Simulation summary

amorphous InGaZnO4, nearest metal to an H on metal at an O vacancy holding one H (charge -1; with two electrons trapped on metals); LAK ΔSCF on r2SCAN geometries (remark: not checked against measurements; a learned potential made the glass; most sites may ionize in a larger cell; some sites include a lasting rearrangement of the glass; most sites are probably less stable than at charge +1); 1σ width of the Ga 2p core-level shift (CLS) distribution for the 18 sites where that species is Ga 0.21 eV; 1σ width of the In 3d core-level shift (CLS) distribution for the 13 sites where that species is In 0.25 eV